Computed values

DFT-r2SCAN run on RbRhS2 (R-3m) finished: volume = 21.1 A^3/atom